formula; space group; system; method; remark; result
amorphous SiO2 surface bearing 4.1 OH groups per nm²; -; "reaction [C4H7O2]* + MoO2Cl2 → Cl* + [C4H7O2]MoO2Cl at a full inhibitor layer of butanoic acid (bound by nPrCOOH + OH* → C4H7O2* + H2O; 3.4 per nm²), less one molecule per cell,, 1.45 nm² cell, gas at 10 Pa"; transition-state theory on optB88-vdW//r2SCAN+rVV10; "not checked against measurements; from a constrained structure, not a true saddle; one patch of a glass that a learned potential made; the separated products may be too high; the slab has a lower form; with estimated vibrations"; "log10 of the net rate per site in s⁻¹, ignoring competing reactions (250 °C) -7.4; log10 of the net rate per site in s⁻¹, ignoring competing reactions (400 °C) -6.0; log10 of the net rate per site in s⁻¹, ignoring competing reactions (550 °C) -5.0"
180° polarization domain wall on (21-30) in wurtzite-structure BN; -; an IDB* with a kink every 2½ cells, whose step moves those kinks, at +4% biaxial strain across the polar axis; LDA on r2SCAN+rVV10 geometries; not checked against measurements; "wall energy 809.9 mJ/m²; barrier for the whole wall to move one step 606.9 mJ/m²"
pristine NiAl(110); -; "surface Al atom (bonded to 6 Ni and 2 Al, and to N of the adsorbate; 0.2 Å above the adsorbate-free surface's top heavy atom) beside intact adsorbed pyridine, coverage 1.08 per nm²"; r2SCAN ΔSCF on r2SCAN+rVV10 geometries; "its lab check passed, but had no case like this; its calibration, in a metal, may not carry over"; core-level Al 2p3/2 binding energy (from the Fermi level, calibrated to one measured line) 72.73 eV
clean (110) surface of molybdenum; -; "bis(ethylcyclopentadienyl)ruthenium adsorbed on a full inhibitor layer of trimethoxy(propyl)silane (bound by Si(nPr)(OMe)3 → SiC5H13O2* + CH2O* + ½ H2; 2.0 per nm²), less one molecule per cell,, 1.54 nm² cell, gas at 10 Pa"; transition-state theory on r2SCAN+rVV10; "not checked against measurements; with estimated vibrations"; log10 of the equilibrium fractional coverage by the intact molecule, ignoring reactions (250 °C) 0.0
NO-covered Co/Si-terminated CoSi(100); -; 1.17 nm² cell; rev-vdW-DF2; "not checked against measurements; the surface itself rearranges"; mean adsorption energy per adsorbate (negative if bound) (10.2 per nm²) -1.79 eV
aniline adsorbed on chlorinated rutile TiO2(110), with 2.6 terminal Cl and 2.6 bridging Cl per nm²; -; coverage 0.87 per nm², intact; HSE06-D3//r2SCAN+rVV10; "not checked against measurements; depends on the slab's thickness"; adsorption energy (negative if bound) -1.88 eV
gaseous YI3; -; name: yttrium triiodide; ωB97X-D3(BJ); -; zero-point energy 0.050 eV
TS2 (Si–O hydrolysis assisted by H3PO4, SiO2 model cluster Si(OH)3-OSiF3, aqueous phase); -; "3 further explicit waters, etchant at 1 mol/L, associative path; at this point: H transfer"; ωB97M-V/SMD//B3LYP-D4; -; "Si-O Wiberg bond order (bond to the leaving group) 0.50; intrinsic atomic orbital charge on the central Si 1.88 e; intrinsic atomic orbital charge on the leaving O -1.03 e"
reaction PH2(SH)(g) → PH(SH)(g) + H(g); -; -; CCSD(T)//ωB97X-D3(BJ); not checked against measurements; bond dissociation energy at 0 K 3.18 eV
surface reaction CF3C(O)2CHC(CF3)O_ads → CHC(CF3)O_ads + CF3C(O)O_ads over Ru(0001); -; -; rev-vdW-DF2; not checked against measurements; reaction energy (each species adsorbed separately) -0.71 eV
pristine (111) facet of Cu; -; ordered monolayer of the phosphonic acid C18H39O3P (R-PO(OH)2 → RPO3H* + ½ H2, R = octadecyl), 3.64 molecules per nm², 1 per cell; rev-vdW-DF2; not checked against measurements; "reaction energy per molecule (from the uncoated surface and the gas, negative if favourable) -2.74 eV; reaction energy per area (from the uncoated surface and the gas, negative if favourable) -10.0 eV/nm²; work function of the uncoated surface 5.07 eV"
Sc2RuIn; No. 123; averaged over orientations, single crystal with fully diffuse surfaces; r2SCAN + a Boltzmann size-effect model; "not checked against measurements; its bulk resistivity comes from a calculation that missed its lab check"; "thin-film resistivity at 295 K (5 nm thick) 36.5 μΩ cm; thin-film resistivity at 295 K (10 nm thick) 25.8 μΩ cm; thin-film resistivity at 295 K (20 nm thick) 20.1 μΩ cm; thin-film resistivity at 295 K (50 nm thick) 16.8 μΩ cm"